| Compound | Space group | Case | Method | Remark | Result |
|---|---|---|---|---|---|
| BPSG with an atomic ratio B:P:Si = 3:2:14 (modeled as Si₂₈B₆P₄O₇₅) | - | reaction P=O + H2 → P(H)-OH of one molecule with one P=O bond, at one typical double bond, 1.45 Å long, between O bonded to 1 P in all and the attacked P, whose O ligands lie at 1.45, 1.57, 1.57 and 1.58 Å | PBE0-D3(BJ) on r2SCAN+rVV10 geometries | barely checked against measurements; the glass is a bond-switching model; probably about 0.2 eV too low, to judge by coupled cluster on molecules | transition-state energy relative to the gas-phase molecule and pristine glass 2.16 eV; activation energy E_a from the lowest-energy pre-reaction state at the bond 2.28 eV |
| alpha-Al₂O₃ | R-3c | C–Mg defect pair (C_Al–Mg_Al), charge +3, spin 3/2, about C1 symmetry, nucleus: C with 3 O at 1.28 to 1.31 Å, part of the defect, 2.8 Å from the atom with the most spin | r2SCAN on HSE06 geometries | the ground state is unsure | net spin within the atom's Voronoi cell 0.005 electrons |
| Pt(111)/monoclinic HfO₂(010)/Pt(111) stack | - | interstitial H (3.8 Å into the electrode from the electrode's outer plane; nearest its centre are H at 0.0 Å, Pt at 1.8 Å and Pt at 1.8 Å) in a stack | PBEsol on r2SCAN geometries | atoms' shifts narrowly missed their lab check; one small model of the interface; a lower structure may be missing | defect-induced Pt 4f XPS binding energy shift in the initial-state approximation, averaged over 2 atoms located 1.8 Å from the center of the defect -0.05 eV; defect-induced Pt 4f XPS binding energy shift in the initial-state approximation, averaged over 2 atoms located 1.9 Å from the center of the defect -0.05 eV; defect-induced Pt 4f XPS binding energy shift in the initial-state approximation, averaged over 3 atoms located 3.1 Å from the center of the defect -0.04 eV; defect-induced Pt 4f XPS binding energy shift in the initial-state approximation, averaged over 4 atoms located 3.2 Å from the center of the defect -0.02 eV; defect-induced Pt 4f XPS binding energy shift in the initial-state approximation, averaged over 3 atoms located 3.4 Å from the center of the defect -0.02 eV; defect-induced Pt 4f XPS binding energy shift in the initial-state approximation, averaged over 2 atoms located 3.5 Å from the center of the defect -0.04 eV |
| adsorbed palladium cluster of 4 atoms on single-layer MoTe₂ | - | lowest-energy geometry found, no chemical reaction with the support | r2SCAN+rVV10 | this method missed its lab check; rests on an intact structure that is metastable against reacting with the surface; this method wrongly makes the bulk metal magnetic | energy per atom relative to the bulk metal 1.42 eV |
| clean NiSi(010) surface (indexed in Pnma with b as the shortest axis) | - | N atom (bonded to 2 C and Hf, and to Si of the surface; one of 2 alike) of intact adsorbed Hf(NMe2)4, surface coverage 0.44 nm⁻² | r2SCAN on r2SCAN+rVV10 geometries | the thin slab distorts; the surface is metastable, as it has a lower form; partly dissociated, with a bond stretched by over 18% | N Bader charge (ground state) -1.52 e; Bader charge on core-ionised N, counting the hole's positive charge -1.34 e; Bader electron gain ΔN of the adsorbate in response to core ionization (overestimates the transferred charge) 0.44; highest minus lowest initial-state N 1s core-level shift (CLS) among like atoms 0.08 eV |
| the reaction HfH(NH2)* → HfH* + NH2* on Hf/N-terminated HfN(100) | - | - | harmonic transition-state theory on rev-vdW-DF2 | this method missed its lab check on barriers | base-10 logarithm of the forward reaction rate constant in s⁻¹ at 200 °C -1.7; base-10 logarithm of the forward reaction rate constant in s⁻¹ at 300 °C 0.8; base-10 logarithm of the forward reaction rate constant in s⁻¹ at 400 °C 2.5; log10 of the reverse rate constant in s⁻¹ at 300 °C, per site at unit coverages 12.8 |
| Si₀.₅Ge₀.₅(100)-p(2×2) (clean, asymmetric-dimer model) | - | Ru atom (bonded to 8 C, and to Si and Ge of the surface) of intact adsorbed RuCp2, surface coverage 0.82 nm⁻² | PBEsol ΔSCF on r2SCAN+rVV10 geometries | its lab check passed, but had no case like this; one random arrangement of the alloy; partly dissociated, with a bond stretched by over 18%; its calibration, in a metal, may not carry over; less sure for a transition metal in a compound | Ru 3d5/2 BE (vs. E_vac of the adsorbate-free surface, one-point calibration to experiment) 285.31 eV |
| amorphous InGaZnO₄ with a surface OH concentration of 6.9 per nm² | - | reaction O-Hf(NEtMe)3* + H2O → O-Hf(NEtMe)2(OH)* + HNEtMe (co-reactant's ligand exchange; following O-H* + Hf(NEtMe)4 → O-Hf(NEtMe)3* + HNEtMe; the grafted Hf is bonded to two O of the surface), in-plane supercell area 1.16 nm² | HSE06-D3(BJ)//r2SCAN+rVV10 | not checked against measurements; one patch of a glass that a learned potential made; the reference surface relaxed to a lower form | E_ads before reaction (negative = bound) -0.90 eV; reaction energy after desorption of the gaseous product, relative to the separated reactants -0.24 eV; E(separated products, best site found) − E(separated reactants) -0.81 eV; reaction energy excluding product desorption (separated reactants to adsorbed products) -1.17 eV; desorption energy of the gaseous product 0.92 eV |
| excess Co atom in borophosphosilicate glass with B/Si = 3/14 and P/Si = 2/14 | - | cell average, taking the minimum-energy configuration from each cell | DD-PBE0 on r2SCAN geometries | not checked against measurements; the glass is a bond-switching model | (2+/+) charge transition level above the VBM 5.20 eV; (+/0) charge transition level above the VBM 5.70 eV; (0/-) charge transition level above the VBM 7.15 eV |
| a-InGaZnO (In:Ga:Zn = 1:1:2) | - | O atom (of a hydroxyl; neighbours Zn at 2.05 Å (which has 5 O), Zn at 2.06 Å (4 O), In at 2.37 Å (5 O); H at 0.966 Å; 0.97 Å from the defect) at interstitial H (charge +1; as a hydroxyl; nearest metals Zn at 2.5 Å, Zn at 2.6 Å, In at 2.8 Å, Zn at 2.8 Å and Zn at 2.9 Å), spectrum broadened by 1 eV, photon energies calibrated using the experimental ZnO peak | r2SCAN with a full core hole | not checked against measurements; a learned potential made the glass | absolute height of the 1st of 3 peaks in the oxygen K-edge absorption spectrum 1.05 Mb; cross section at the 2nd of 3 maxima in the O K-edge NEXAFS 1.03 Mb; O K-edge XANES intensity at the top of peak 3 of 3 (as a cross section) 0.38 Mb |
| near-interface As vacancy in HfO₂/GaAs(110) | - | 0.9 Å into the GaAs from interface 1, the upper (110) face of GaAs against HfO2, at a site bonded to 3 Ga + 1 Hf, Fermi level at the VBM of GaAs, against grey As | DFT (r2SCAN) | one site in one model; not checked against measurements | defect formation energy in charge state +3 2.73 eV; defect formation energy in charge state +2 2.76 eV |
| reaction of the F⁻ anion with the silicon nitride model compound SiF₃-N(SiH₃)₂ to break the Si–N bond under aqueous conditions | - | explicit solvation by 6 further H2O, 1 mol dm⁻³ etchant, by an associative mechanism | r2SCAN-D4/SMD//B3LYP-D4 | this method missed its lab check | Gibbs free energy of the reactant complex relative to the separated reactants at 25 °C 14.4 kJ mol⁻¹; ΔG(INT1, adduct) at 25 °C relative to separated reactants -35.0 kJ mol⁻¹; ΔG‡(TS2) with respect to the separated reactants for Si–O bond formation at 25 °C -11.0 kJ mol⁻¹; free energy of intermediate 2 (an adduct) with respect to the isolated reactants at 25 °C -27.8 kJ mol⁻¹; Gibbs energy ΔG of transition state 3 (involving 2 hydrogen transfers) at 25 °C referenced to the reactants at infinite separation -0.3 kJ mol⁻¹; G(INT3, adduct) − G(separated reactants) at 25 °C -36.0 kJ mol⁻¹ |
| adsorbed CH₃OH on Mo(110) with preadsorbed O at 6.2 atoms/nm² | - | slab cell with a surface area of 1.12 nm² | rev-vdW-DF2 | - | shortest O–Mo bond length between adsorbate and surface 2.29 Å; r(C–H) within the adsorbate 1.10 Å; r(C–O) within the adsorbate 1.45 Å; r(O–H) within the adsorbate 0.99 Å |
| the aqueous cleavage of the Si-H bond of Si(OSiH3)(SiH3)2-H (a cluster model of silicon's native oxide) by water (helped by NH3) | - | 3 further explicit waters, etchant at 1 mol/L, associative path | ωB97M-V/SMD//B3LYP-D4 | this method missed its lab check | Gibbs energy of activation at 25 °C taken as the largest increase from the reactants or any preceding minimum 67.4 kJ mol⁻¹; common logarithm of the transition-state theory (TST) rate per bond per second in 1 molar etchant at 25 °C 1.0; log_10 of the per-bond second-order Eyring rate constant (M⁻¹ s⁻¹) at 25 °C in the dilute limit 1.0 |
| loss of one O atom from adsorbed MoOBr₄ to the surface, forming MoBr₄* and O*, on Si-terminated Mo₅Si₃(110) | - | - | harmonic transition-state theory on rev-vdW-DF2 | this method missed its lab check on barriers; the barrier may be far too high, as the path may not begin at the reactant's lowest pose | base-10 logarithm of the forward reaction rate constant in s⁻¹ at 200 °C 4.3; base-10 logarithm of the forward reaction rate constant in s⁻¹ at 300 °C 5.8; base-10 logarithm of the forward reaction rate constant in s⁻¹ at 400 °C 6.9; log10 of the reverse rate constant in s⁻¹ at 300 °C, per site at unit coverages 2.6; common logarithm of the reaction probability per molecule striking the surface from the gas at 300 °C 0.0 |
| amorphous In-Ga-Zn oxide (In:Ga:Zn = 2:3:1) | - | Ga atom (bonded to 4 O; 2.46 Å from the defect) at interstitial H (charge +1; as a hydroxyl; nearest metals Ga at 2.5 Å, In at 2.7 Å, In at 2.9 Å, Zn at 3.1 Å and Ga at 3.1 Å) | DFT (r2SCAN) | not checked against measurements; a learned potential made the glass; without the cell's charged background, about 0.2 eV higher per unit of positive charge; with the core hole its sign may differ | Ga 1s binding energy shift without final-state effects, relative to the Ga average in the defect-free film -0.31 eV; initial-state Ga 1s core-level shift (CLS) from the same atom's binding energy in the pristine structure 0.20 eV |
| the aqueous cleavage of the Si-Si bond of SiF3-SiH2PH2 (a cluster model of phosphorus-doped silicon) by HF | - | 3 further explicit waters, etchant at 1 mol/L, an alternative to the lowest path found, associative path | PBE0-D3(BJ)/SMD//B3LYP-D4 | this method missed its lab check | Gibbs energy of activation at 25 °C taken as the largest increase from the reactants or any preceding minimum 110.5 kJ mol⁻¹ |
| InSb (F-43m) with As on 3.12% of the Sb sites (4.5×10²⁰ cm⁻³) | - | periodic array of neutral dopants, at the undoped r2SCAN+rVV10 lattice, no spin-orbit coupling | TASK on r2SCAN geometries | not checked against measurements | rms electron–defect scattering matrix element of the dopant multiplied by supercell volume Ω, for q = 0.83 Å⁻¹ at 0.74 eV from the conduction band edge 120 eV Å³ |
| reactant complex (RC) for the ligand-exchange reaction GeCl₂(CH₃)₂ + Al(CH₃)₃ → GeCl(CH₃)₃ + Al(CH₃)₂Cl in the gas phase | - | S = 0 | r2SCAN-D4//ωB97X-D3(BJ) | not checked against measurements | ΔH(298 K) relative to separated reactants -36.3 kJ mol⁻¹ |
| Ge segregant at the Ti-terminated Cu(111)/TiN(111) coincidence interface | - | most stable interstitial configuration, interfacial area of 0.66 nm² per solute, 4:3 surface-cell matching, rotated 30°, strains of -2.4% and -2.4% applied to TiN | DFT (r2SCAN) | not checked against measurements; an idealized interface, with no sites tried inside the TiN | E_seg relative to a substitutional site in bulk Cu (negative if bound) 0.36 eV |
| H-decorated N dangling bond with two Si neighbours near the interface of Si₃N₄ on the polar surfaces of Al₀.₂₅Ga₀.₇₅N | - | 3.3 Å on the a-Si₃N₄ side of interface 1, Al₀.₂₅Ga₀.₇₅N(0001) metal face | HISS | one site in one model; a lower structure may be missing; not checked against measurements | E_bind of H (isolated-atom reference, positive = stable against loss of the atom), same charge 0 with and without the atom 4.87 eV; H binding energy E_b (free-atom reference, E_F at the Al₀.₂₅Ga₀.₇₅N VBM, positive = bound) 4.38 eV |
| the gas-phase silylation VCl4 + SiH4 → V(SiH3)Cl3 + HCl | - | - | PW6B95-D3(BJ)//ωB97X-D3(BJ) | not checked against measurements | enthalpy of the doublet transition state relative to the separated reactants at 298 K 150.0 kJ mol⁻¹ |
| hexagonal Ti₅Si₃ (titanium silicide) | P6₃/mcm | Mg-on-Ti substitution (Mg_Ti), lowest of the nonequivalent sites, elemental-reference or zero-vacancy-energy bounds for the rich limits, equilibrium with other compounds disregarded | RPBE on r2SCAN geometries | not checked against measurements | solution energy of Mg under Ti-rich conditions, relative to bulk Mg 1.34 eV; solution energy of Mg under Si-rich conditions, relative to bulk Mg 0.14 eV |
| oxygen-vacancy–hydrogen complex near the interface of HfO₂-capped GaN(0001) | - | Ga-face (0001) GaN/a-HfO₂ interface 1, 0.8 Å into the HfO₂ | TASK | one site in one model; the passivant doesn't stay bonded at the defect; includes a wider rearrangement of the stack; the same calculation in HSE06 missed its lab check | ε(+3/+1) − E_VBM, GaN 0.86 eV |